Calculations on MgBi2TiO6 (space group R3) with HSE03 yield a calculated bandgap of 3.62 eV.

With PBE, we obtain for a sheet of HfNI an electron affinity χ of 4.13 eV.

With PBE, we obtain for BiFeO2S (space group P4mm) (uniaxially strained by +1.5% along [110]) a cell volume per atom of 16.6 Å³ per atom.

With r²SCAN, we obtain for SrAl2ZrO6 (space group I-42m) a ΔHf of -3.30 eV per atom.

Calculations on Al5NP2As2 (space group R3m) with MACE-MPA-0 (machine-learned potential) yield a B0 of 91 GPa.

Calculations on Ni3Fe (space group R-3m) ([11-20] axis strained by +2%, remaining dimensions unchanged) with PBEsol yield an electronic density of states near the Fermi level (within about 0.2 eV) of 1.227 states/eV per atom, an average vF of 2.636 10⁵ m/s, a spin polarization around the Fermi energy of -68.00 %, a highest spin magnetic moment among all atomic sites of 2.440 μB, a strain energy of 4.336 meV/atom and a uniaxial stress σ (positive in tension) of 6.533 GPa. Experimentally, unstrained Ni3Fe (phase not stated) has an ordered moment of 2.91 μB (for Fe).

Calculations on B2 RhAl (space group Pm-3m) with PBEsol (remark: without LO-TO splitting) yield a highest Γ-point phonon frequency of 290 cm^-1.

Calculations on ordered Sc0.8In0.2N (space group Immm) ((010) in-plane biaxial strain of -0.8%) with PET-MAD-S 1.6 (machine-learned potential) yield a strain energy of 1.942 meV/atom and an average in-plane normal stress (+ tensile, − compressive) of -3.455 GPa.

Calculations on cubic ZnS (shear strain of +3.6% between the [001] and [110] directions) with r²SCAN yield a calculated bandgap of 2.59 eV. Experiment gives unstrained ZnS (zincblende, F-43m) a band gap of 3.54 eV (300 K, direct).

Calculations on BaNb3O6 (space group R3m) (uniaxially strained by +1% along [0001]) with PBE yield an electronic density of states near the Fermi level (within about 0.2 eV) of 0.357 states/eV per atom.

With HSE06@PBE, we obtain for wurtzite MgTe ((11-20) in-plane biaxial strain of +0.8%) a calculated bandgap of 3.05 eV. Experiment gives unstrained MgTe (β, wurtzite, P63mc) a band gap of 3.49 eV (direct).

Calculations on LaGdV2O6 (space group P4/mmm) with r²SCAN (remark: not the ground state; doubtful) yield an electronic density of states near the Fermi level (within about 0.2 eV) of 0.641 states/eV per atom and a spin polarization around the Fermi energy of 33.80 %.